r2SCAN+rVV10 predicts that C7H3Cl2N in C2/m has an average partial charge on carbon by Bader partitioning of 0.19 e, an average partial charge on hydrogen by Bader partitioning of 0.11 e, an average partial charge on nitrogen by Bader partitioning of -1.25 e and an average partial charge on chlorine by Bader partitioning of -0.21 e.

r²SCAN predicts that Ru1 S2 in Pnnm has an average partial charge on ruthenium by Bader partitioning of 0.68 e and an average partial charge on sulfur by Bader partitioning of -0.34 e.

r²SCAN gives Al1 Ca2 In1 O5 in Cmc2_1 an average partial charge on calcium by Bader partitioning of 1.58 e, an average partial charge on indium by Bader partitioning of 1.88 e, an average partial charge on aluminum by Bader partitioning of 2.56 e and an average partial charge on oxygen by Bader partitioning of -1.52 e.

r²SCAN predicts that Cu2 Ge1 K2 S4 in P2/c has an average partial charge on potassium by Bader partitioning of 0.83 e, an average partial charge on copper by Bader partitioning of 0.48 e, an average partial charge on germanium by Bader partitioning of 1.39 e and an average partial charge on sulfur by Bader partitioning of -1.00 e.

r2SCAN+rVV10 predicts that MnCrS4 in P2/m has an average partial charge on manganese by Bader partitioning of 1.32 e, an average partial charge on chromium by Bader partitioning of 1.39 e and an average partial charge on sulfur by Bader partitioning of -0.68 e.

r²SCAN gives Ga4 Mg3 Pt4 in Immm an average partial charge on magnesium by Bader partitioning of 1.62 e, an average partial charge on platinum by Bader partitioning of -1.71 e and an average partial charge on gallium by Bader partitioning of 0.49 e.

r²SCAN predicts that Cd1 H6 Na4 in Cc has an average partial charge on sodium by Bader partitioning of 0.84 e, an average partial charge on cadmium by Bader partitioning of 0.45 e and an average partial charge on hydrogen by Bader partitioning of -0.64 e.

r2SCAN+U gives FePdSbO6 in P-31c an average partial charge on iron by Bader partitioning of 2.01 e, an average partial charge on palladium by Bader partitioning of 1.52 e, an average partial charge on antimony by Bader partitioning of 3.05 e and an average partial charge on oxygen by Bader partitioning of -1.10 e.

r²SCAN gives LiH2C5O4 in P-1 an average partial charge on lithium by Bader partitioning of 0.91 e, an average partial charge on hydrogen by Bader partitioning of 0.39 e, an average partial charge on carbon by Bader partitioning of 0.69 e and an average partial charge on oxygen by Bader partitioning of -1.28 e.

r²SCAN predicts that Fe4 Rh1 V1 in F-43m has an average partial charge on vanadium by Bader partitioning of 1.08 e, an average partial charge on iron by Bader partitioning of -0.07 e and an average partial charge on rhodium by Bader partitioning of -0.79 e.

r2SCAN+U+rVV10 predicts that Cl8 Fe2 Pu1 in C2/m has an average partial charge on iron by Bader partitioning of 1.37 e, an average partial charge on plutonium by Bader partitioning of 2.18 e and an average partial charge on chlorine by Bader partitioning of -0.61 e.

r2SCAN+rVV10 gives Sr3Ni2Sb4 in C2/m an average partial charge on strontium by Bader partitioning of 1.40 e, an average partial charge on nickel by Bader partitioning of -0.51 e and an average partial charge on antimony by Bader partitioning of -0.80 e.

r²SCAN gives Ge2 Pd1 Sr2 in C2/m an average partial charge on strontium by Bader partitioning of 1.37 e, an average partial charge on palladium by Bader partitioning of -0.92 e and an average partial charge on germanium by Bader partitioning of -0.91 e.

r²SCAN predicts that Sr3AlSn3 in C2/m has an average partial charge on strontium by Bader partitioning of 1.33 e, an average partial charge on aluminum by Bader partitioning of 0.51 e and an average partial charge on tin by Bader partitioning of -1.50 e.

r²SCAN predicts that spodiosite-type Ca2(PO4)Cl has an average partial charge on calcium by Bader partitioning of 1.65 e, an average partial charge on phosphorus by Bader partitioning of 3.87 e, an average partial charge on oxygen by Bader partitioning of -1.59 e and an average partial charge on chlorine by Bader partitioning of -0.81 e.

r²SCAN predicts that HfZr2Ni4Si4 in Immm has an average partial charge on hafnium by Bader partitioning of 1.56 e, an average partial charge on zirconium by Bader partitioning of 1.64 e, an average partial charge on nickel by Bader partitioning of -0.59 e and an average partial charge on silicon by Bader partitioning of -0.62 e.